First-principles data

According to r2SCAN, Os2AlSi (Fm-3m) (species: O2) has an energy released on O2 uptake of 9.61 eV per molecule and a relative mass taken up as O2 in the first step of 2.8 %.
According to r2SCAN, YNi4In (F-43m, no. 216) (species: O2) has an energy released on O2 uptake of 10.70 eV per molecule and a relative mass taken up as O2 in the first step of 2.2 %.
According to r2SCAN, Cu5Al (P-62m, no. 189) (species: O2) has an energy released on O2 uptake of 9.94 eV per molecule and a relative mass taken up as O2 in the first step of 7.0 %.
According to r2SCAN, Mg3In (I4/mmm, no. 139) (species: O2) has an energy released on O2 uptake of 11.77 eV per molecule and a relative mass taken up as O2 in the first step of 4.3 %.
According to r2SCAN, Hf2CS MAX phase (P63/mmc) (species: O2) has an energy released on O2 uptake of 9.51 eV per molecule and a relative mass taken up as O2 in the first step of 2.0 %.